hydroxylated m-HfO₂(1̄11) surface with terminal OH, bridging OH and H₂O coverages of 2.3, 2.3 and 2.3 nm⁻², C atom (in C5H7O2; bonded to H and 2 C) of reacted acetylacetone (enol) (split into C5H7O2 (on Hf) and H (on O)), surface concentration Γ = 0.76 nm⁻²; PBEsol ΔSCF on r2SCAN+rVV10 geometries (remark: its lab check passed, but had no case like this; other products may be lower); C 1s binding energy (referenced to the vacuum level of the adsorbate-free surface, calibrated to one measured line): 289.09 eV